| Crystal | Space group | System | Functional | Remark | Result |
|---|---|---|---|---|---|
| NbGeCSi | P3m1 | (11-20) surface, 3.7-Å-thick slab | DFT (PBEsol) | - | avg. NN distance rNN 2.046 Å; distance between the top and bottom atomic planes of the slab 2.932 Å; shortest interatomic distance 1.879 Å |
| CuBr2 | C2/m | nanosheet, 2 ML | PBE+D3(BJ) | - | avg. NN distance rNN 2.415 Å; height difference Δz between the highest and lowest atoms 8.845 Å; mean layer spacing 5.882 Å |
| ordered GeS0.5Se0.5 | P2_1/m | nanosheet, 2 ML | rVV10 | - | avg. NN distance rNN 2.509 Å; height difference Δz between the highest and lowest atoms 7.940 Å; mean layer spacing 5.371 Å |
| Au2InSb | P2_1/m | (010) surface, 8.6-Å-thick slab | DFT (PBE) | - | avg. NN distance rNN 2.834 Å; distance between the top and bottom atomic planes of the slab 5.774 Å; shortest interatomic distance 2.756 Å |
| La3YO6 | P3m1 | (11-20) surface, 5.8-Å-thick slab | DFT (PBEsol) | - | avg. NN distance rNN 2.218 Å; distance between the top and bottom atomic planes of the slab 4.296 Å; shortest interatomic distance 2.076 Å |
| CoCuSi4 | R-3m | (11-20) surface, 5.8 Å film | DFT (PBEsol) | - | avg. NN distance rNN 2.324 Å; distance between the top and bottom atomic planes of the slab 4.029 Å; shortest interatomic distance 2.261 Å |
| CoCu3 | C2/c | (001) surface, 7.0-Å-thick slab | DFT (PBEsol) | - | avg. NN distance rNN 2.404 Å; distance between the top and bottom atomic planes of the slab 5.275 Å; shortest interatomic distance 2.282 Å |
| ordered W0.75Mo0.25 | Immm | (010) surface, 4.5-Å-thick slab | DFT (PBEsol) | - | avg. NN distance rNN 2.581 Å; distance between the top and bottom atomic planes of the slab 2.083 Å; shortest interatomic distance 2.579 Å |
| pyrite-type PtBi2 | - | (001) surface, 13.4-Å-thick slab | DFT (PBEsol) | - | avg. NN distance rNN 2.728 Å; distance between the top and bottom atomic planes of the slab 11.57 Å; shortest interatomic distance 2.715 Å |
| ordered Hf0.5Zr0.5PCl | Pm | nanosheet, 2 ML | PBE+D3(BJ) | - | avg. NN distance rNN 2.560 Å; height difference Δz between the highest and lowest atoms 9.048 Å; mean layer spacing 5.984 Å |
| Ga2PSb | Pmn21 | (100) surface, 8.3 Å film | DFT (PBE) | - | avg. NN distance rNN 2.432 Å; distance between the top and bottom atomic planes of the slab 7.112 Å; shortest interatomic distance 2.325 Å |
| BaAsBr | Cc | (010) surface, 4.9-Å-thick slab | DFT (PBEsol) | doubtful: the cells may differ in a second way, such as a distortion that only some of them made, so their differences needn't come from the stated change | avg. NN distance rNN 2.943 Å; distance between the top and bottom atomic planes of the slab 3.982 Å; shortest interatomic distance 2.309 Å |
| BaPtZnGa | R3m | (11-20) surface, 8.8-Å-thick slab | DFT (PBEsol) | - | avg. NN distance rNN 2.684 Å; distance between the top and bottom atomic planes of the slab 7.362 Å; shortest interatomic distance 2.477 Å |
| SnSb2Te4 | R-3m | nanosheet, 2 ML | rev-vdW-DF2 | - | avg. NN distance rNN 3.078 Å; height difference Δz between the highest and lowest atoms 25.00 Å; mean layer spacing 13.87 Å |
| ordered In0.5Ga0.5Bi | P-4m2 | (001) surface, 14.4-Å-thick slab | DFT (PBEsol) | - | avg. NN distance rNN 2.999 Å; distance between the top and bottom atomic planes of the slab 13.16 Å; shortest interatomic distance 2.955 Å |
| Mo3Se2STe3 | - | nanosheet | r2SCAN meta-GGA | - | avg. NN distance rNN 2.547 Å; height difference Δz between the highest and lowest atoms 3.511 Å; a 5.913 Å; mean separation ⟨d⟩ between selenium and its 3 closest neighbors 2.559 Å; mean separation ⟨d⟩ between sulfur and its 3 closest neighbors 2.418 Å |